VBC in P-6m2, (11-20) surface, 6.9 Å film | DFT (LDA) | work function: 5.22 eV
PbFCl-type SrFI | DFT-PBE (remark: doubtful) | volume: 30.1 Å³/atom
Na₂HCl in No. 12, point defect S(Cl), +0.5% equibiaxial strain in (101̄0) ∥ cubic {211}, replacing 1 in every 9 | DFT-PBE | lattice constant a: 6.556 Å | lattice constant b: 3.794 Å | lattice constant c: 6.555 Å | mean distance from the doped site to its 6 nearest neighbours: 2.818 Å | change in volume per atom: 0.703 %
(112̄0)-oriented FeNi surface in No. 187, 5.0 Å thick film | DFT-PBE | net moment: 1.80 μB/atom
Al₅P₃As₂ in No. 44 | DFT-PBEsol (remark: doubtful) | mean electron mass: 0.33 m_e
(100)-oriented PbBr₂ surface in No. 136, 14.1 Å thick film | DFT-PBEsol | surface energy: 0.14 J/m2
C in No. 69, 2D sheet, 3 layers thick | rVV10 (remark: doubtful) | cleavage energy: 0.49 J/m2
Y₅InN₆ in No. 12 | DFT-PBE | hole mass (harmonic mean over directions): 0.531 m_e
cubic BAs in F-43m, (110) surface, 15.3 Å film | r2SCAN+D3(BJ) (remark: doubtful: it includes the strain energy of another functional's geometry) | surface energy: 1.81 J/m2
(112̄0)-oriented Li₂F surface in No. 164, 7.2 Å thick film | DFT (r2SCAN) | density of states within about 0.2 eV of the Fermi level: 0.192 states/eV per atom
(001)-oriented beta-FeB surface in No. 62, 8.0 Å thick film | DFT-PBE | mean distance to the nearest neighbour: 1.913 Å | distance between the film's outermost nuclei: 6.995 Å | shortest distance between two atoms: 1.664 Å
Ga₃Ge₂ in No. 166 | DFT (r2SCAN) | density of states within about 0.4 eV of the Fermi level: 0.420 states/eV per atom